Computed values

| formula | space group | case | method | heat of solution of aluminum on the nitrogen sublattice [eV] | E_sol(Al_N) at the solubility limit [eV] | volume change per Al atom substituting for N [Å³] |
|---|---|---|---|---|---|---|
| TiMoN2 | Pmmn | aluminum dissolved at low concentration | r²SCAN | 7.38 | 9.55 | 12.6 |